Y in place of Hf paired with a vacancy of O at the 180° domain wall on (010) in polar orthorhombic (Pca21) Hf0.5Zr0.5O2, with the tetragonal pattern reversed and the polar layers in register, which is locally Pbca, cations ordered in planes that alternate along c, charge +1, defect at (0, 0, 0) and (0.25, -0.25, 0.25) of the non-polar parent's cell, 3-fold O site, one defect per 53 Å² of wall | r²SCAN on r²SCAN+rVV10 geometries (remark: not checked against measurements; uncorrected for its images' field, which can attract the wall) | defect–domain-wall binding energy (positive = attractive): 0.035 eV | absolute value of the defect energy difference between the two domains: 0.000 eV
Y_Al at the 180° (21-30) domain wall in wurtzite AlN, an IDB* with a kink every 2½ cells, whose step moves those kinks, charge 0, one defect per 123 Å² of wall | r²SCAN+rVV10 (remark: not checked against measurements) | defect–domain-wall binding energy (positive = attractive): 0.082 eV | absolute value of the defect energy difference between the two domains: 0.000 eV
Y in place of Hf paired with a vacancy of O at the 180° domain wall on (010) in polar orthorhombic (Pca21) HfO2, with the tetragonal pattern reversed and the polar layers in register, which is locally Pbca, charge +1, defect at (0, 0, 0) and (0.25, -0.25, -0.25) of the non-polar parent's cell, 3-fold O site, one defect per 53 Å² of wall | r²SCAN on r²SCAN+rVV10 geometries (remark: not checked against measurements; uncorrected for its images' field, which can attract the wall) | defect–domain-wall binding energy (positive = attractive): 0.005 eV | absolute value of the defect energy difference between the two domains: 0.235 eV
Y substituting for Al paired with O substituting for N at the 180° domain wall on (10-10) in wurtzite AlN, the zigzag inversion boundary IDB*, charge +1, defect at (0.333, 0.667, 0) and (0.333, 0.667, -0.5) of the non-polar parent's cell, one defect per 93 Å² of wall | r²SCAN on r²SCAN+rVV10 geometries (remark: not checked against measurements; uncorrected for its images' field, which can attract the wall) | defect–domain-wall binding energy (positive = attractive): -0.003 eV | absolute value of the defect energy difference between the two domains: 0.374 eV
O-site vacancy at the (010)-plane 180° domain wall in Pca2₁ orthorhombic Hf0.5Zr0.5O2, with the tetragonal pattern kept and the polar layers in register, cations ordered in planes that alternate along c, charge +2, defect at (0.25, 0.25, 0.25) of the non-polar parent's cell, 4-fold O site, one defect per 53 Å² of wall | r²SCAN+rVV10 (remark: not checked against measurements; the wall slides freely from some places; uncorrected for its images' field, which can attract the wall) | defect–domain-wall binding energy (positive = attractive): 0.773 eV
Si_Hf + V_O complex at the (010)-plane 180° domain wall in Pca2₁ orthorhombic Hf0.5Zr0.5O2, with the tetragonal pattern reversed and the polar layers in register, which is locally Pbca, cations ordered in planes that alternate along c, charge 0, defect at (0, 0, 0) and (0.25, -0.25, 0.25) of the non-polar parent's cell, 3-fold O site, one defect per 53 Å² of wall | r²SCAN on r²SCAN+rVV10 geometries (remark: not checked against measurements; the defect partly reverses its neighbours) | defect–domain-wall binding energy (positive = attractive): -0.027 eV | absolute value of the defect energy difference between the two domains: 0.000 eV